DFT results

## TiRuSi(010) surface [Pnma, no. 62], 7.9 Å thick layer
r2SCAN+D3(BJ)+SOC results
density of states within about 0.2 eV of the Fermi energy: 0.705 states/eV per atom